Simulation summary

crystal & case & functional & remark & result \\
\hline
TiN(100) clean surface & reaction TiCl4 → TiCl3* + Cl* (dissociative adsorption), A = 1.16 nm² per surface cell & transition-state theory on RPBE//r2SCAN+rVV10 & r2SCAN+rVV10 missed its lab check on barriers; a structure isn't fully relaxed & base-10 logarithm of the rate constant (s⁻¹) at 100 °C, with the adsorbed state as the initial state -1.8; base-10 logarithm of the rate constant (s⁻¹) at 200 °C, with the adsorbed state as the initial state 1.4; base-10 logarithm of the rate constant (s⁻¹) at 300 °C, with the adsorbed state as the initial state 3.5; base-10 logarithm of the rate constant (s⁻¹) at 400 °C, with the adsorbed state as the initial state 5.0 \\
H interstitial in amorphous In-Zn-O (In:Zn = 1:5) & structure 6, 150 atoms per cell, E_F = E_C, μ = ½E(H2) & HSE06 (relaxed in HSE06) & a learned potential made the glass; the activation energy is too high, to judge by measurements & ΔE_f(min) + ΔE_m(long-range) for charge state +1 0.00 eV \\